Experimentally, MnCoSi (TiNiSi type, Pnma) has an ordered moment of 3 μB (for Mn, approximate). We ran LDA (VWN) on MnCoSi (No. 107) and found that its density of electronic states g(E) within roughly 0.2 eV on either side of the Fermi level is 0.669 states/eV per atom, its Fermi velocity averaged over the Fermi surface is 2.636 10⁵ m/s, its spin polarization ratio near the Fermi energy is 67.62 % and its maximum atom-resolved spin moment is 1.734 μ_B.